formula  symmetry  theory  result
intermetallic La₂Ag₄InSn₃  P-4m2  r2SCAN meta-GGA  Drude plasma energy ħΩ_p 3.85 eV; r.m.s. Fermi speed 5.95 ×10⁵ m/s; ρ·λ 20.8 ×10⁻¹⁶ Ω m²; ħω_p,min 2.88 eV; highest plasma frequency ωp in any direction 4.25 eV; resistivity scaling figure of merit ρλ for the best axis 17.1 ×10⁻¹⁶ Ω m²
LiNbO3-type LiUO₃  -  r2SCAN+U  average Bader volume per Li atom 3.3 Å³; average Bader volume per U atom 15.4 Å³; average Bader volume per O atom 15.1 Å³
titanium vanadium boride TiV₂B₄  Immm  r2SCAN meta-GGA  interband part of Im ε(ω) at a photon energy of 3 eV 16; interband part of Im ε(ω) at a photon energy of 5 eV 10
Sc3CoCu2  Cmmm  r2SCAN meta-GGA  stiffness matrix element C11 162 GPa; stiffness matrix element C12 61.1 GPa; stiffness matrix element C13 65.8 GPa; stiffness matrix element C22 159 GPa; stiffness matrix element C23 64.9 GPa; stiffness matrix element C33 153 GPa